DFT results

Crystal, Method, Remark, Barrier for exchange with a surface atom [eV]
isolated Cu adatom on Cu(100) with 0.25 ML of Sn substituted into the surface layer, RPBE, "not checked against measurements; the adatom is partly embedded, or the surface buckles under it; the added element's arrangement is assumed", 0.308
isolated Rh adatom on Rh(111) with 0.25 ML of Si substituted into the surface layer, RPBE, "not checked against measurements; may be too low, as the atom has already sunk at this saddle; the added element's arrangement is assumed", 0.741
lone Ir ad-atom on Zr(0001), r2SCAN+rVV10, "this method missed its lab check on barriers; the adatom is metastable, as it's lower once it enters or rearranges the surface; probably depends on the cell's size; the slab's magnetism may be an artefact", 1.117
lone Si ad-atom on Al(100), RPBE, "the same calculation in r2SCAN+rVV10 missed its lab check on barriers; may be too low, as the atom has already sunk at this saddle", 0.404
lone Ni ad-atom on Mo(100), r2SCAN+rVV10, this method missed its lab check on barriers; probably depends on the cell's size; the slab's magnetism may be an artefact, 1.184